{"formula": "Cs2K3NaI6", "sg": "Cm", "xc": "SOGGA", "electron band mass [m_e]": 0.33}